Computed values

Q: What does DFT (PBEsol) give for rock-salt RbH (space group Fm-3m)?
A: The maximum phonon frequency at Γ (simulation cell) is 579.4 cm^-1.

Q: What does rVV10 give for a (100)-oriented surface of tetragonal ThOs2Si2 (space group I4/mmm) (8.4 Å film)?
A: The near-Fermi-level density of states (DOS, window half-width ≈ 0.2 eV) is 0.714 states/eV per atom.

Q: What does r2SCAN+SOC give for cubic BiSb3 (space group Fm-3m) (remark: doubtful: it includes the strain energy of another functional's geometry)?
A: The mixing energy relative to Sb and Bi in the Im-3m structure is 6.742 meV/atom.

Task: estimate the r2SCAN meta-GGA result for a (010)-oriented surface of orthorhombic IrPtGe2 (space group Pmn2_1) (11.0 Å film).
Answer: near-Fermi-level density of states (DOS, window half-width ≈ 0.2 eV) 0.461 states/eV per atom

Task: estimate the DFT (PBEsol) result for hexagonal Ti3Ni3BSi2 (space group P-62m).
Answer: near-Fermi-level density of states (DOS, window half-width ≈ 0.4 eV) 0.842 states/eV per atom

Task: estimate the DFT (PBEsol) result for C40 VSi2 (space group P6_422).
Answer: near-Fermi-level density of states (DOS, window half-width ≈ 0.2 eV) 0.592 states/eV per atom

Task: estimate the PBE0@PBE result for a (010)-oriented surface of orthorhombic ordered ZnS0.5Se0.5 (space group Pmc2_1) (20.5 Å film).
Answer: calculated minimum direct band gap 3.323 eV

Task: estimate the HSE06@PBE result for neutral Ge_Si (site 2 of 3) in monoclinic ordered Ge0.7Si0.3 (space group Cm) (30-atom cell).
Answer: calculated width of the largest electronic gap close to E_F 1.002 eV and calculated HOMO-LUMO energy gap ΔE_HL 1.002 eV

Q: What does DFT-LDA give for a (11-20)-oriented surface of rhombohedral InGaAsSb (space group R3m) (8.8 Å film)?
A: The electron affinity is 4.12 eV.

Q: What does DFT (PBE) give for a (001)-oriented surface of orthorhombic ordered W0.5Mo0.5 (space group Pmmm) (15.6 Å film) (remark: doubtful: it includes the strain energy of another functional's geometry)?
A: The surface energy γ is 3.04 J m⁻².

Q: What does PET-OMAD-S (machine-learned potential) give for monoclinic Au6Ag (space group C2/m) (remark: without LO-TO splitting)?
A: The highest optical phonon frequency at Γ is 144 cm^-1.

Q: What does DFT (PBEsol) give for a (100)-oriented surface of tetragonal CaNiGeH (space group P4/nmm) (3.9 Å film)?
A: The work function is 3.88 eV.

Q: What does DFT (PBE) give for monoclinic ordered MgSe0.25Te0.75 (space group Cm)?
A: The length of lattice vector a is 16.63 Å, the unit-cell parameter b is 4.521 Å, the unit-cell parameter c is 7.818 Å, the theoretical density is 3.579 g/cc, the mean nearest-neighbor separation is 2.711 Å and the β angle of the conventional unit cell is 118.0 deg.

Task: estimate the DFT (PBEsol) result for hexagonal TiW2CN2 (space group P-6m2).
Answer: near-Fermi-level density of states (DOS, window half-width ≈ 0.2 eV) 0.247 states/eV per atom, Hill-averaged shear modulus G_H 269.0 GPa, E_VRH 647.9 GPa, C11 712.2 GPa, C12 204.2 GPa and C13 147.5 GPa

Task: estimate the DFT (PBEsol) result for a (100)-oriented surface of orthorhombic CaAg (space group Cmcm) (4.0 Å film).
Answer: surface energy γ 0.74 J m⁻²

Q: What does DFT (PBEsol) give for neutral V_Ta (site 1 of 2) in orthorhombic Ta2WMoP4 (space group Amm2) (24-atom cell)?
A: The near-Fermi-level density of states (DOS, window half-width ≈ 0.4 eV) is 0.355 states/eV per atom.